DFT results

With DFT (r2SCAN), we obtain for an O atom (bonded to 3 In; to 4 In without the defect; 3.50 Å from the defect) at interstitial H (charge -1; as H on metal; nearest metals Zn at 1.7 Å, In at 1.8 Å, Ga at 2.5 Å, Zn at 3.3 Å and Zn at 3.3 Å) in amorphous InGaZnO4 (cooled at 270 K/ps) (remark: not checked against measurements; a learned potential made the glass; usually not the lowest form at this charge; without the cell's charged background, about 0.2 eV higher per unit of positive charge; with the core hole its sign may differ) an O 1s binding energy shift in the initial-state approximation, relative to the O mean in the pristine film of -0.20 eV and an O 1s BE shift (initial state only, same atom, defective minus pristine) of -0.03 eV.